[RPBE] PbCdHgZn3Se6 (Cm, no. 8) (remark: doubtful: it includes the strain energy of another functional's geometry): enthalpy of mixing ΔH_mix from the Cm end members PbCd2Zn3Se6 and PbHg2Zn3Se6 = 6.185 meV per atom